r2SCAN+rVV10 run on a free-standing (101) film of 6 cation layers cut from tetragonal (P42/nmc) Hf0.5Zr0.5O2, indexed on a 3.6 × 3.6 × 5.2 Å cell, Hf and Zr in alternate planes, bare, doped with 2 In for Hf and 1 O vacancy per 45 Å² cell, dopants in the second cation layer (remark: not checked against measurements; the doped film is only metastable; the k-mesh can miss a band edge) finished: ionization energy of the surface near the dopants = 6.16 eV, ionization energy at the surface far from the dopants = 7.15 eV, electron affinity of the surface near the dopants = 2.30 eV, electron affinity χ on the far side of the film = 3.28 eV, calculated bandgap (counting any surface states) = 3.9 eV
r2SCAN+rVV10 run on isolated slab with 8 metal-atom layers built from bulk P21/c Hf0.5Zr0.5O2 in the (011) orientation, Hf planes alternating with Zr planes, each surface with 1 excess O bound as peroxo species per 38 Å² cell (remark: not checked against measurements) finished: ⟨dM–O⟩ for μ_2-O at the lower-E_vac surface = 1.97 angstrom, average Bader charge of O bonded to 2 cations at the surface with the lower vacuum level = -1.20 e, ⟨dM–O⟩ for μ_3-O at the lower-E_vac surface = 2.10 angstrom, average Bader charge of O bonded to 3 cations at the surface with the lower vacuum level = -1.31 e, mean bond length of peroxide O bound to 1 cation (at the face with the lower vacuum level) = 2.05 Å, mean Bader charge of peroxide O bound to 1 cation (at the face with the lower vacuum level) = -0.61 e
ωB97M-V/SMD//B3LYP-D4 with no outer waters and a literature proton hydration energy run on Ta(C2H3O2)2(OH)3(aq) + H2O = TaO(C2H3O2)2(OH)2(H2O)⁻ + H⁺, ligand, in any protonation state: acetate (remark: this method missed its lab check; the method's mean absolute error on like measurements is 4.1 log units) finished: acid dissociation constant (pKa) at 25 °C = 3.6, standard Gibbs free energy of reaction at 25 °C = 20.4 kJ/mol
RPBE run on Bi at the Σ13 (431)[-111] symmetric tilt grain boundary in fcc Cu, one solute atom per 0.98 nm² (remark: only its sign in r2SCAN was checked against measurements) finished: solute-induced change in the work of separation per solute atom in the Rice-Wang model, solute staying where cleavage leaves it (negative = embrittling) = -0.82 eV
RPBE//rev-vdW-DF2 run on reaction step Ta(NH3)I(ad) → Ta(NH2)(HI)(ad) over ε-TaN(10-11) with nitrogen termination (remark: the path's real top is probably higher; only an estimate, as no saddle converged) finished: activation energy from the adsorbed reactant = 1.70 eV
r2SCAN+rVV10//rev-vdW-DF2 run on reaction 19/13 ZrAl3(s) + ZrCpCl3(g) → 11/13 Al4C3(s) + AlCl3(s) + 32/13 ZrC(s) + 5/2 H2(g) (remark: this method missed its lab check, putting depositions too far uphill) finished: reaction energy from total electronic energies = -2.83 eV, reaction Gibbs energy at 200 °C with all gaseous species at partial pressures of 1 bar = -3.67 eV, reaction Gibbs energy at 300 °C with all gaseous species at partial pressures of 1 bar = -3.71 eV, reaction Gibbs energy at 400 °C with all gaseous species at partial pressures of 1 bar = -3.77 eV
binary-encounter-Bethe (BEB) theory on G0W0 levels//ωB97X-D3(BJ) run on gaseous WOCl4(AsH3), name: (arsine)tetrachlorooxotungsten (remark: not checked against measurements) finished: Maxwellian-averaged ionization rate coefficient at an electron temperature of 2 eV = 4.8e-16 m³/s, Maxwellian-averaged ionization rate coefficient at an electron temperature of 3 eV = 4.6e-15 m³/s, Maxwellian-averaged ionization rate coefficient at an electron temperature of 5 eV = 3.3e-14 m³/s, Maxwellian-averaged ionization rate coefficient at an electron temperature of 10 eV = 1.8e-13 m³/s
DD-PBE0 on r2SCAN geometries run on an extra Rh atom in amorphous SiO2 of ordinary density, built by bond switching, Fermi level at mid-gap (remark: not checked against measurements; the glass is a bond-switching model) finished: minimum-energy charge state q = 1 e